Calculated properties

## a-InGaZnO4 cooled at a rate of 270 × 10¹² K/s, Ga atom (bonded to 4 O at 1.82 to 1.87 Å), non-defective cell, melt-quench realization 2
LAK on r2SCAN geometries results
remark: such values missed their lab check; a learned potential made the glass
NQCC C_Q for Ga-71: 9.4 MHz